Simulation summary

non-crystalline SiO$_2$ bearing 4.1 surface OH groups per nm², reaction O-H* + O-Zr(NEt2)3* → (O)2Zr(NEt2)2* + HNEt2 (later ligand exchange; following O-H* + Zr(NEt2)4 → O-Zr(NEt2)3* + HNEt2; the grafted Zr is bonded to one O of the surface), 1.45 nm² cell / r2SCAN+rVV10 (remark: one patch of a glass that a learned potential made; charges from the smooth valence density) / net Bader charge of the reacting O at the TS -1.52 e / net Bader charge of the reacting H at the TS 0.59 e / net Bader charge of the reacting Zr at the TS 2.39 e / net Bader charge of the reacting N at the TS -1.28 e